Simulation summary

1. TeS2 (R-3m, no. 166), biaxial ε∥ = -1%, (0001) plane: HSE06+D3 calculated Eg^dir 1.148 eV, energy difference ΔE with respect to the unstrained lattice 1.774 meV per atom, average in-plane normal stress (+ tensile, − compressive) -1.206 GPa
2. PbHfO3 (C2/m, no. 12): r2SCAN E_form -2.73 eV/atom